Computed values

Formula, System, Theory, Remark, "Free energy of reaction (each gas at 1 bar, 25 °C) [eV]", "Free energy of reaction (each gas at 1 bar, 400 °C) [eV]", "Free energy of reaction (each gas at 1 bar, 900 °C) [eV]"
amorphous SiBCN with 8 at.% H (Si28B24N54C8H10 model), "reaction Si-C + NH3 → Si-NH2 + H-C of one molecule with one Si-C bond, at one 1.93 Å bond picked for a low transition state, with the attacked Si bonded to 3 N and 1 C, and the leaving C to 2 B and 2 Si at angles of 95°, 112° and 129° to the bond", r2SCAN+rVV10, this method missed its lab check on reaction energies; the glass is a bond-switching model; this glass's gap and easiest reactions may be those of defects, -0.01, 0.63, 1.45
a-SiCN:H with 21 at.% H (modeled as Si46N32C26H28), "reaction Si-C + HF → Si-F + H-C of one molecule with one Si-C bond, at one 1.91 Å bond picked as typical, with the attacked Si bonded to 2 N and 2 C, and the leaving C to 1 H and 3 Si at angles of 97°, 112° and 127° to the bond", r2SCAN+rVV10, this method missed its lab check on reaction energies; the glass is a bond-switching model; this glass's gap and easiest reactions may be those of defects, 0.99, 1.60, 2.38
"SiCO glass without hydrogen (carbon content 9 at.%, represented by Si42C10O64)", "reaction Si-C + H2 → Si-H + H-C of one molecule with one Si-C bond, at one 1.92 Å bond picked as typical, with the attacked Si bonded to 2 O and 2 C, and the leaving C to 4 Si at angles of 100°, 110° and 113° to the bond", r2SCAN+rVV10, this method missed its lab check on reaction energies; the glass is a bond-switching model, 1.75, 2.26, 2.96
a-ZrO2, "reaction Zr-O + H2O → Zr-OH + H-O of one molecule with one Zr-O bond, at one 2.01 Å bond picked for a low transition state, with the attacked Zr bonded to 7 O, and the leaving O to 2 Zr at an angle of 150° to the bond", r2SCAN+rVV10, this method missed its lab check on reaction energies; a learned potential made the glass; other bonds change too; the search is unsure in glasses with a metal; the molecule falls apart with next to no barrier; the attacked bond doesn't fully break, -0.14, 0.51, 1.33